Simulation summary

SrAu5 (No. 191) | DFT (r2SCAN) (remark: not checked against measurements) | λ_e-ph 0.496 | a-axis transport EPC constant 0.534 | transport electron-phonon coupling strength λ_tr for current along c 0.468 | logarithmic average phonon frequency ω_log 5.95 meV
HfRh3 (No. 221) | DFT (r2SCAN) (remark: not checked against measurements) | λ_e-ph 0.375 | transport electron-phonon coupling constant λ_tr 0.372 | logarithmic average phonon frequency ω_log 17.7 meV
SrCu2Si2 (No. 139) | r2SCAN+SOC (remark: not checked against measurements) | λ_e-ph 0.298 | a-axis transport EPC constant 0.319 | transport electron-phonon coupling strength λ_tr for current along c 0.302 | logarithmic average phonon frequency ω_log 20.3 meV
LiPt (No. 187) | r2SCAN+SOC (remark: not checked against measurements) | λ_e-ph 0.210 | a-axis transport EPC constant 0.226 | transport electron-phonon coupling strength λ_tr for current along c 0.126 | logarithmic average phonon frequency ω_log 15.5 meV
Zr2Si (I4/mcm) | RPBE (remark: not checked against measurements) | λ_e-ph 0.245 | a-axis transport EPC constant 0.250 | transport electron-phonon coupling strength λ_tr for current along c 0.275 | logarithmic average phonon frequency ω_log 20.1 meV
Pd2B (No. 58) | RPBE (remark: not checked against measurements) | λ_e-ph 0.317 | a-axis transport EPC constant 0.320 | transport electron-phonon coupling constant λ_tr along b 0.341 | transport electron-phonon coupling strength λ_tr for current along c 0.350 | logarithmic average phonon frequency ω_log 13.6 meV
Al4Ca (I4/mmm) | DFT-PBEsol (remark: not checked against measurements) | λ_e-ph 0.430 | a-axis transport EPC constant 0.476 | transport electron-phonon coupling strength λ_tr for current along c 0.398 | logarithmic average phonon frequency ω_log 14.3 meV
Li2AgIn (No. 216) | DFT (r2SCAN) (remark: not checked against measurements) | λ_e-ph 0.408 | transport electron-phonon coupling constant λ_tr 0.400 | logarithmic average phonon frequency ω_log 12.1 meV